DFT results

Calculations on the (001) surface of Ba2CaTi3O9 (space group P4/mmm) with band alignment in G0W0 (on r²SCAN's bands) (remark: from the mean of two faces 3.3 eV apart; about 1.8 eV more on a face of like energy; the crystal distorts in a learned potential) yield an IP (G0W0) of 5.39 eV and a depth of the G0W0 conduction band minimum below the vacuum level at the most stable surface of 1.89 eV.